compound & case & method & remark & average bond length for the stretching mode [Å] & longitudinal Cartesian force constant between the bonded atoms [eV/Å²] \\
\hline
α-cristobalite SiO2(101) with 4.9 single silanols per nm² & band of the Si-O stretch of OH bonded to Hf and Si (one mode per cell) at the reacting site after the step O-Hf(NEtMe)(OH)2* + H2O → O-Hf(OH)3* + HNEtMe (earlier: Hf(NEtMe)4 binds at O-H and loses NEtMe as HNEtMe, then H2O replaces the grafted group's NEtMe with OH, releasing HNEtMe (twice)), 1.6 nm² cell & r2SCAN+rVV10 & the product may have lower forms & 1.668 & 19.9 \\